DFT results

At the PET-OMat-S (machine-learned potential) level, rhombohedral lanthanum vanadium nickel oxide (La2VNiO6) [#148] (+1% biaxial strain in the (0001) plane) (remark: not the ground state) shows a mean atomic volume of 12 Å3/atom.

At the HSE06 level, Li6PO5I [F-43m] (+2% biaxial strain in the (001) plane) shows a mean atomic volume of 12 Å3/atom.

At the PET-OMat-S (machine-learned potential) level, RuCo3Rh [R3m] shows a mean atomic volume of 12 Å3/atom.

According to HSE06+D3, CH4N2S [P21212] (at 0.5 GPa) has a mean atomic volume of 10 Å3/atom.